Simulation summary

formula	system	functional	remark	result
4H-CSi	chlorine–carbon defect pair (Cl_C–C_Si), h site of C, k site of Si, net magnetization 0 μB in the +3 charge state and 1 μB in the +2 charge state, +2 charge state in a metastable structure	HISS + one-dimensional multiphonon theory with HSE06 coupling	the repulsion is overstated; such values missed their lab check badly, and real capture can be far faster	direct multiphonon capture cross-section at 300 K (hole capture at charge +2) 1.5e-22 cm²
m-HfO2	vacancy–nitrogen defect pair (V_O–N_O), at O sites with 4 Hf neighbors (average 2.20 Å) and 3 Hf neighbors (average 2.08 Å), spin moment 0 μB in the +1 charge state and 1 μB in the 0 charge state	r²SCAN + one-dimensional multiphonon theory with HSE06 coupling	from an extrapolated curve; other routes probably dominate; such values missed their lab check badly, and real capture can be far faster	direct multiphonon capture cross-section at 300 K (electron capture at charge +1) 3.9e-15 cm²
GaN	hydrogen–iron defect pair (H_i–Fe_Ga), net magnetization 5 μB (q = +1), 4 μB (q = 0), metastable geometry for q = 0	DD-r²SCAN + one-dimensional multiphonon theory with HSE06 coupling	a lower electronic state was found; from an extrapolated curve; other routes probably dominate; such values missed their lab check badly, and real capture can be far faster	direct multiphonon capture cross-section at 300 K (electron capture at charge +1) 9.2e-17 cm²